Formula  Space group  Functional  Result
rhombohedral HgMnCl4  No. 166  r²SCAN + SOC  Mn orbital moment for magnetization along the c axis 0.005 Bohr magnetons; Mn orbital moment for magnetization along the a axis 0.004 Bohr magnetons
tetragonal CrPt9Al2  No. 123  r²SCAN + SOC  Cr orbital moment for magnetization along [110] 0.113 Bohr magnetons
tetragonal CrNi2Rh5  No. 139  r²SCAN + SOC  Cr orbital moment for magnetization along the a axis 0.012 Bohr magnetons
hexagonal Gd(OH)3  -  r²SCAN + SOC  Gd orbital moment for magnetization along the c axis 0.013 Bohr magnetons; Gd orbital moment for magnetization along the a axis 0.013 Bohr magnetons
tetragonal Rb3Mn2Cl2F5  No. 139  r²SCAN + SOC  Mn orbital moment for magnetization along the c axis 0.002 Bohr magnetons; Mn orbital moment for magnetization along [1 −1 0] 0.003 Bohr magnetons
Mn2IrGa  P4/mmm  r²SCAN + SOC  Mn orbital moment for magnetization along the a axis 0.042 Bohr magnetons
tetragonal NiIr4CuGa2  No. 123  r²SCAN + SOC  Ni orbital moment for magnetization along the c axis 0.040 Bohr magnetons; Ni orbital moment for magnetization along the a axis 0.055 Bohr magnetons; Ir orbital moment for magnetization along the a axis 0.049 Bohr magnetons
HfNiRhPd  Pmmm  r²SCAN + SOC  Rh orbital moment for magnetization along the c axis 0.015 Bohr magnetons; Pd orbital moment for magnetization along the c axis 0.009 Bohr magnetons